| compound | case | functional | remark | work function of the bare surface [eV] |
|---|---|---|---|---|
| bare Ir(111) | ordered monolayer of the alcohol C10H5F17O (R-OH → RO* + ½ H2, R = 1H,1H,2H,2H-perfluorodecyl), 2.24 molecules per nm², 1 per cell | r2SCAN+rVV10 on rev-vdW-DF2 geometries | not checked against measurements | 5.64 |
| adsorbate-free Au(111) surface | ordered monolayer of the carboxylic acid C3H6O2 (R-COOH → RCOO* + ½ H2, R = ethyl), packing density 3.92 molecules/nm², 2 per supercell | optB88-vdW on rev-vdW-DF2 geometries | not checked against measurements; noisy by about 0.05 eV; without the herringbone reconstruction | 5.50 |
| adsorbate-free Al(111) surface | ordered monolayer of the alcohol C18H38O (R-OH → RO* + ½ H2, R = octadecyl), packing density 4.84 molecules/nm², 1 per supercell | BEEF-vdW on rev-vdW-DF2 geometries | not checked against measurements | 4.32 |
| adsorbate-free Ta(110) surface | ordered monolayer of the carboxylic acid C8H8O2 (R-COOH → RCOO* + ½ H2, R = benzyl), packing density 3.72 molecules/nm², 2 per supercell | rev-vdW-DF2 | not checked against measurements | 4.99 |
| adsorbate-free Re(0001) surface | ordered monolayer of the amine C8H19N (R-NH2 → RNH2*, R = octyl), packing density 5.08 molecules/nm², 1 per supercell | optB88-vdW on rev-vdW-DF2 geometries | not checked against measurements; noisy by about 0.05 eV | 5.25 |